Simulation summary

Calculations on TiSn2O6 in Pbcn with r2SCAN+rVV10 yield a shear modulus of 96 GPa and a Young's modulus of 250 GPa.
With DFT (r2SCAN), we obtain for Ca6Nb10C15 in Im-3m a shear modulus of 143 GPa and a Young's modulus of 346 GPa.